* gaseous Mo(OH)3Cl: PBE0-D3(BJ)//ωB97X-D3(BJ) (remark: the singlet is spin-contaminated, so the true gap may be twice this) relative energy of the singlet (triplet taken as zero) 38.2 kJ mol⁻¹